Within DD-RSH-CAM, Zr on Y's site in YAg2GaS4 in P1 (site 1a at 0.38 0.59 0.97) is found to have a (+/-) level relative to the valence band maximum of 1.67 eV and a (+/-) level's depth below the conduction band minimum of 0.53 eV.

Within HSE06, a (10-1) slab of MoO3 (molybdenum trioxide) in #7 (top layer a half-occupied layer of O, then O, from the bulk band edges) is found to have an IP of 9.18 eV. When MoO3 (Pnma) is measured, the ionisation energy is 9.5 eV.